{"formula": "Y2ZrInC", "sg": "P4/mmm", "xc": "DFT (r2SCAN)", "states at the Fermi level [per eV per atom]": 0.41}
{"formula": "orthorhombic strontium yttrium nickel germanide (SrYNi₂Ge₄)", "sg": "Amm2", "xc": "DFT (r2SCAN)", "states at the Fermi level [per eV per atom]": 0.37}
{"formula": "tetragonal La₂Cu intermetallic", "sg": "I4/mmm", "xc": "DFT (r2SCAN)", "states at the Fermi level [per eV per atom]": 0.98}
{"formula": "orthorhombic yttrium nickel carbide (Y₄Ni₂C₅)", "sg": "Pmm2", "xc": "DFT (r2SCAN)", "states at the Fermi level [per eV per atom]": 0.24}